DFT results

paraguanajuatite (bismuth selenide), Re atom occupying a Bi lattice site (ReBi) by r2SCAN+rVV10 -> shortest Re–Se bond length, q = +2 2.48 angstrom, off-centre displacement of the Re atom at charge +2 0.20 angstrom, shortest Re–Se bond length, q = +1 2.56 angstrom, off-centre displacement of the Re atom at charge +1 0.25 angstrom
MgZnSe2 in P-4m2, Re atom occupying a Zn lattice site (ReZn), atomically ordered alloy by r2SCAN+rVV10 -> shortest Re–Se bond length, q = +1 2.43 angstrom, off-centre displacement of the Re atom at charge +1 0.01 angstrom, shortest Re–Se bond length, q = 0 2.44 angstrom, off-centre displacement of the Re atom at charge 0 0.10 angstrom, shortest Re–Se bond length, q = -1 2.52 angstrom, off-centre displacement of the Re atom at charge -1 0.68 angstrom